First-principles data

CuBiSeCl2 (No. 63), +0.8% biaxial strain in the (001) plane; PET-MAD-S 1.6+D3(BJ) (machine-learned potential); energy relative to the unstrained cell: 0.447 meV/atom; mean in-plane stress, positive in tension: 0.398 GPa
potassium chloropalladite (K2PdCl4) (No. 123), +3.6% biaxial strain in the (100) plane, other dimensions held; r²SCAN; energy relative to the unstrained cell: 6.549 meV/atom; mean in-plane stress, positive in tension: 1.099 GPa
ScTaO4 (Cmc21), +2.4% uniaxial strain along [100], other dimensions held; MACE-MPA-0+D3(BJ) (machine-learned potential); energy relative to the unstrained cell: 5.894 meV/atom; uniaxial stress, positive in tension: 6.061 GPa
Li4Mg2PbSn (No. 166), -3% uniaxial strain along [0001]; MACE-MPA-0 (machine-learned potential); energy relative to the unstrained cell: 4.296 meV/atom; uniaxial stress, positive in tension: -2.534 GPa
TiCo2Al2 (No. 139), +2% biaxial strain in the (001) plane; PET-OMat-S (machine-learned potential); energy relative to the unstrained cell: 3.111 meV/atom; mean in-plane stress, positive in tension: 1.990 GPa
Sn3Ge5 (No. 6), +4.5% shear strain between [100] and [010]; r²SCAN; energy relative to the unstrained cell: 6.201 meV/atom; shear stress: 1.617 GPa
alpha-zirconium, +2% uniaxial strain along [11-20], other dimensions held; PET-OMat-S (machine-learned potential); energy relative to the unstrained cell: 3.464 meV/atom; uniaxial stress, positive in tension: 2.424 GPa
tetragonal monostrontium ruthenate (No. 140), -3% biaxial strain in the (001) plane; MACE-MPA-0 (machine-learned potential); energy relative to the unstrained cell: 13.18 meV/atom; mean in-plane stress, positive in tension: -5.911 GPa